Computed values

non-crystalline In-Ga oxide of metal composition In:Ga = 3:1, In atom (bonded to 5 O; to 6 O without the defect; 2.38 Å from the defect) at an O vacancy holding one H (charge +1; as H on metal; the missing O was bonded to 3 In and 1 Ga; nearest metals Ga at 1.8 Å, In at 2.3 Å, In at 2.4 Å, In at 2.8 Å and In at 3.7 Å) by r2SCAN meta-GGA (remark: such values missed their lab check, which had only other elements; a learned potential made the glass) => ¹¹⁵In NQCC (C_Q) 193 MHz, EFG tensor asymmetry 0.58
MoOCl3* + H* → MoOCl2* + HCl* step on the (110) surface of Mo by RPBE//rev-vdW-DF2 (remark: this method puts whole depositions too far uphill) => energy of reaction with all species adsorbed separately 1.71 eV
acid dissociation [TiF2(OH)2(H2O)2] ⇌ [TiF2(OH)3(H2O)]⁻ + H⁺ in water by LC-ωPBE-D3(BJ)/SMD//B3LYP-D4 with no outer waters and a literature proton hydration energy (remark: the same calculation in ωB97M-V/SMD missed its lab check; the method's mean absolute error on like measurements is 4.1 log units) => −log₁₀ K_a (T = 25 °C) 9.2
the gas-phase reaction Ru(tfac)2 → Ru(tfac) + tfac, tfac: trifluoroacetylacetonato by ωB97M-V//PBE0-D3(BJ) (remark: not checked against measurements; a ground state's spin is unsure) => ΔH_diss(298 K) of the bond 434.8 kJ/mol, free energy change ΔG for the reaction at 298 K, 1 bar 369 kJ/mol, free energy change ΔG for the reaction at 500 K, 1 bar 322 kJ/mol, free energy change ΔG for the reaction at 700 K, 1 bar 275 kJ/mol
free-standing (011) slab of monoclinic (P21/c) HfO2 with 8 cation layers, 5 H2O adsorbed on each surface per 37 Å² cell by r²SCAN+rVV10 (remark: not checked against measurements) => longitudinal surface stress along the 5.09 Å edge of the surface cell (negative if compressive) 0.25 N/m, τ_⊥ (surface stress normal to the 5.09 Å cell edge, tension positive) -0.01 N/m, absolute in-plane shear surface stress parallel to the 5.09 Å cell edge 0.13 N/m
bare TiN(100), reaction [C6H3N3]H* + RuO4 → [C6H3N3]ORuO2(OH)* at a full inhibitor layer of benzotriazole (bound by benzotriazole → C6H4N3* + ½ H2; 5.0 per nm²), less one molecule per cell,, 1.78 nm² cell by optB88-vdW//r²SCAN+rVV10 (remark: not checked against measurements) => apparent barrier (transition state vs. separated reactants) 0.24 eV, energy of the adsorbed products relative to the separated reactants -1.35 eV
gaseous ReCl3⁻, sextet, anion of: rhenium trichloride by PBE0-D3(BJ)//ωB97X-D3(BJ) (remark: a ground state's spin is unsure; the ion may have a lower form) => ΔE_el(sextet → quartet) 0.20 eV
amorphous In-Ga-Zn-O (In:Ga:Zn = 1:3:6), H atom (neighbours Zn at 1.58 Å (which has 3 O), Zn at 1.68 Å (4 O); nearest O at 2.51 and 2.51 Å) at an O vacancy holding two H (charge 0; as two H on metals; the missing O was bonded to 1 Ga and 3 Zn; nearest metals Ga at 1.9 Å, Zn at 2.0 Å, Zn at 2.0 Å, Zn at 2.3 Å and Ga at 3.4 Å) by HSE06 on r²SCAN geometries (remark: such values missed their lab check, which had only other elements; a learned potential made the glass) => ²H quadrupole coupling C_Q (eQV_zz/h) 0.071 MHz, EFG tensor asymmetry 0.48
diamond cubic Si [Fd-3m], Se on Si's site next to a vacancy of Si, net spin 1 μB at charge +1 and 2 μB at charge 0 by r2SCAN meta-GGA (remark: the spin is unsure) => configuration-coordinate difference ΔQ between the q = +1 and q = 0 equilibrium geometries 3.10 amu^½ Å, max. atomic displacement, +1/0 0.25 Å
Mo(NH)F5* decomposition to MoNF5* + H* over Mo/N-terminated β-Mo2N(001) by optB88-vdW//rev-vdW-DF2 (remark: this method puts whole depositions too far uphill) => energy of reaction with all species adsorbed separately -0.52 eV
elementary step CH2CH* + * → CH2C* + H* on W(110) by RPBE//rev-vdW-DF2 => activation energy from the adsorbed reactant 0.64 eV
amorphous Ga2O3, Ga atom (bonded to 4 O; to 5 O without the defect; 2.44 Å from the defect) at an O vacancy (charge +2; the missing O was bonded to 4 Ga; nearest metals Ga at 1.9 Å, Ga at 2.1 Å, Ga at 2.4 Å, Ga at 2.6 Å and Ga at 3.1 Å) by LAK on r²SCAN geometries (remark: such values missed their lab check; a learned potential made the glass) => gallium-71 quadrupolar coupling C_Q 14.1 MHz
4H-carborundum, diffusion of Si-site N via Si vacancies, path: the lowest for long-range travel within one plane, charge -2 by DD-r²SCAN (remark: the supercell may bias an open shell's anisotropy; not checked against measurements) => minimum eigenvalue of ΔP_ij = P_ij(saddle) − ⟨P_ij(ground state)⟩, averaged over orientations, P being the elastic dipole tensor (positive for expansion) -10.3 eV, intermediate principal value of the saddle-point elastic dipole tensor relative to the orientation-averaged ground state (positive = expansive) 12.4 eV, max. principal value of the migration dipole tensor, transition state minus orientational average of the ground state (> 0 for expansion) 31.8 eV
cubic scandium(III) oxide, Zr replacing Sc, ground-state structure at each charge state q by HSE06 hybrid DFT (remark: not checked against measurements) => relaxation volume for q = -1, E_F at the VBM 6.3 Å3, relaxation volume of the defect with charge -1, electron chemical potential at the CBM 5.0 Å3, (dE_f/dε_∥)_min over orientations, (001) biaxial strain, tension positive, q = -1, E_F = E_VBM -85 meV/%, biaxial strain coefficient of the defect formation energy ((001) plane, tensile positive), highest value over all orientations, charge state -1, Fermi energy at the valence-band edge -74 meV/%, strain sensitivity of the defect formation energy under [110] uniaxial tensile stress, signed minimum over orientations (q = -1, Fermi level at VBM) -58 meV/%, maximum strain derivative of the defect formation energy over orientations, uniaxial tension along [110], charge state -1, Fermi level at the VBM -7 meV/%
reaction Ta(CH3C(CH2)(CH3)N)(N(CH3)2)3* → Ta(N(CH3)2)3* + CH3C(CH2)(CH3)N* on Si-terminated TaSi2(10-12) by r²SCAN+rVV10//rev-vdW-DF2 (remark: the same calculation in rev-vdW-DF2 missed its lab check; the barrier may be far too high, as the path may not begin at the reactant's lowest pose) => activation energy from the adsorbed reactant 2.21 eV
gas-phase reaction CF2O → CFO + F by r²SCAN-D4//PBE0-D3(BJ) => reaction enthalpy at 298 K 501.5 kJ/mol